Simulation summary

BaMnCO3F2 (P63/m), spins ferromagnetic by HSE06 => largest atomic spin magnetic moment 4.600 Bohr magnetons